Q: What does r2SCAN+U give for NiZnMg$_{30}$O$_{32}$ (space group P4/mmm, No. 123)?
A: The shear modulus is 132 GPa, the Young's modulus is 314 GPa, the Poisson ratio is 0.19, the density is 3.81 g/cm³, the hydrostatic bulk modulus is 169 GPa and the universal anisotropy index is 0.16.